Computed values

Compound, Space group, Method, Largest persistent d-electron local moment in the paramagnet [μ_B], Highest instantaneous on-site magnetic moment of the d electrons [μ_B], Mass enhancement m*/m
HfZrTiTe6, "P3m1, #156", PBEsol+DMFT, 0.123, 1.520, 1.086
Ta2NbWO6, "R3, #146", PBEsol+DMFT, 0.311, 1.588, 1.107